{"formula": "Ti₃Re₂Tl", "sg": "P4/mmm", "case": "(001) surface plane", "xc": "RPBE", "adsorption energy of Cl by RPBE [eV]": -2.22, "adsorption energy of OH by RPBE [eV]": -1.57, "adsorption energy of Cl less that of OH by RPBE [eV]": -0.648}
{"formula": "YMg₃Ga₂", "sg": "P-62m", "case": "(11-22) surface plane, slab: large", "xc": "RPBE", "adsorption energy of Cl by RPBE [eV]": -2.643}
{"formula": "FeCo₇", "sg": "Fm-3m", "case": "(111) surface plane", "xc": "RPBE", "adsorption energy of Cl by RPBE [eV]": -1.171}
{"formula": "CaNi₂Ge₂", "sg": "I4/mmm", "case": "(001) surface plane, slab: large", "xc": "RPBE", "adsorption energy of Cl by RPBE [eV]": -2.49, "adsorption energy of OH by RPBE [eV]": -1.40, "adsorption energy of Cl less that of OH by RPBE [eV]": -1.09}
{"formula": "Bi2CuO4", "sg": "P4/ncc", "case": "(001) surface", "xc": "RPBE", "remark": "relaxed again to a volume 9% larger than its try's", "adsorption energy of Cl by RPBE [eV]": 0.00}
{"formula": "PmAlSi", "sg": "I4₁md", "case": "(112) surface plane", "xc": "RPBE", "adsorption energy of Cl by RPBE [eV]": -1.721}
{"formula": "YCu2Al5", "sg": "Immm", "case": "(001) surface, slab: large", "xc": "RPBE", "adsorption energy of Cl by RPBE [eV]": -1.91}
{"formula": "rock-salt LaSb", "case": "(100) surface plane", "xc": "RPBE", "adsorption energy of Cl by RPBE [eV]": -0.74}
{"formula": "Zr2TiTe4", "sg": "C2/m", "case": "(100) surface, slab: large", "xc": "RPBE", "adsorption energy of Cl by RPBE [eV]": -2.25}
{"formula": "MgPtIn", "sg": "F-43m", "case": "(110) surface plane, slab: large", "xc": "RPBE", "adsorption energy of Cl by RPBE [eV]": -1.42, "adsorption energy of OH by RPBE [eV]": -0.82, "adsorption energy of Cl less that of OH by RPBE [eV]": -0.60}
{"formula": "Cu₃AsTe₄", "sg": "P-43m", "case": "(110) surface plane, slab: large", "xc": "RPBE", "adsorption energy of Cl by RPBE [eV]": 0.10}
{"formula": "Ba₂O", "sg": "P4/nmm", "case": "(001) surface plane, slab: large", "xc": "RPBE", "adsorption energy of Cl by RPBE [eV]": -2.51}
{"formula": "Ni₅B₃", "sg": "I4/mcm", "case": "(102) surface plane", "xc": "RPBE", "adsorption energy of Cl by RPBE [eV]": -0.882}
{"formula": "ZrCu₅Al₇", "sg": "Imm2", "case": "(001) surface plane", "xc": "RPBE", "adsorption energy of Cl by RPBE [eV]": -1.394}
{"formula": "half-Heusler MgCuSb", "sg": "F-43m", "case": "(110) surface plane", "xc": "RPBE", "adsorption energy of Cl by RPBE [eV]": -1.583}
{"formula": "TiFeCo₄Si₂", "sg": "P4/mmm", "case": "(112) surface plane, slab: large", "xc": "RPBE", "adsorption energy of Cl by RPBE [eV]": -1.666}
{"formula": "LaCu₄Al₂", "sg": "Pnma", "case": "slab: large", "xc": "RPBE", "adsorption energy of Cl by RPBE [eV]": -1.823}
{"formula": "NiIrO₄", "sg": "Cmmm", "case": "(010) surface plane", "xc": "RPBE", "adsorption energy of Cl by RPBE [eV]": 0.92}
{"formula": "La₃Pd₄Zn₄", "sg": "Immm", "xc": "RPBE", "remark": "−2.38 eV on another face", "adsorption energy of Cl by RPBE [eV]": -2.15}
{"formula": "B2 IrAl", "sg": "Pm-3m", "case": "(110) surface plane", "xc": "RPBE", "adsorption energy of Cl by RPBE [eV]": -0.606}
{"formula": "Gd₂Zn", "sg": "I4/mmm", "case": "(110) surface plane, slab: large", "xc": "RPBE", "adsorption energy of Cl by RPBE [eV]": -2.53, "adsorption energy of OH by RPBE [eV]": -1.90, "adsorption energy of Cl less that of OH by RPBE [eV]": -0.632}
{"formula": "Heusler Co2MnSi", "sg": "Fm-3m", "case": "(110) surface, slab: large", "xc": "RPBE", "adsorption energy of Cl by RPBE [eV]": -1.472}
{"formula": "Ni₄Al₃Si", "sg": "Im-3m", "case": "(110) surface plane", "xc": "RPBE", "adsorption energy of Cl by RPBE [eV]": -0.739}
{"formula": "LiMg₃Zn", "sg": "R3m", "case": "(11-20) surface plane", "xc": "RPBE", "adsorption energy of Cl by RPBE [eV]": -1.941}
{"formula": "Mg2RuGa", "sg": "P63/mmc", "case": "(0001) surface", "xc": "RPBE", "adsorption energy of Cl by RPBE [eV]": -1.732}
{"formula": "CaAu₂Al₃", "sg": "C2/m", "case": "(11-3) surface plane", "xc": "RPBE", "adsorption energy of Cl by RPBE [eV]": -1.61, "adsorption energy of OH by RPBE [eV]": -1.26, "adsorption energy of Cl less that of OH by RPBE [eV]": -0.357}
{"formula": "Ni₃Zn₄", "sg": "P6₃/m", "case": "(0001) surface plane, slab: large", "xc": "RPBE", "remark": "relaxed again to a volume 8% larger than its try's", "adsorption energy of Cl by RPBE [eV]": -1.10, "adsorption energy of OH by RPBE [eV]": 0.09, "adsorption energy of Cl less that of OH by RPBE [eV]": -1.194}
{"formula": "CaCu₂Al", "sg": "R-3m", "case": "(10-11) surface plane, slab: large", "xc": "RPBE", "adsorption energy of Cl by RPBE [eV]": -2.45}
{"formula": "SrCoO3", "sg": "C2/m", "case": "(100) surface", "xc": "RPBE", "adsorption energy of Cl by RPBE [eV]": 0.11}
{"formula": "LaMg₃Ru", "sg": "Pnma", "case": "(101) surface plane, slab: large", "xc": "RPBE", "adsorption energy of Cl by RPBE [eV]": -2.24, "adsorption energy of OH by RPBE [eV]": -1.55, "adsorption energy of Cl less that of OH by RPBE [eV]": -0.69}
{"formula": "B2 NiAl", "sg": "Pm-3m", "case": "(110) surface plane, slab: large", "xc": "RPBE", "adsorption energy of Cl by RPBE [eV]": -0.67, "adsorption energy of OH by RPBE [eV]": -0.29, "adsorption energy of Cl less that of OH by RPBE [eV]": -0.379}
{"formula": "Pt₂TiSi", "sg": "Pnma", "case": "(110) surface plane, slab: large", "xc": "RPBE", "adsorption energy of Cl by RPBE [eV]": -1.27}